{"compound": "Li2CdSnTeSe3", "space_group": "Cm", "method": "r2SCAN", "electron band mass [m0]": 0.19}
{"compound": "Rb3Na3As2", "space_group": "R-3m", "method": "r2SCAN+SOC", "electron band mass [m0]": 0.12}